| Compound | Space group | System | Method | Remark | Substitution energy [eV] |
|---|---|---|---|---|---|
| Pb2SnSe3 | P-3m1 | Au substituting for Sn, 1 in 4 | DFT-PBE | doubtful | 1.66 |